[PBEsol] VFe3 (I4/mmm, No. 139) (remark: doubtful): ΔH_f = -0.04 eV atom⁻¹
[HSE06] ZrCuGa2 (P4/nmm): elastic constant C33 = 166.4 GPa, elastic constant C44 = 61.01 GPa, Poisson's ratio (Hill) = 0.242, polycrystalline longitudinal sound velocity = 5.177 km/s, shear sound speed (polycrystalline) = 3.021 km/s, Debye temperature from elastic wave velocities = 390.6 K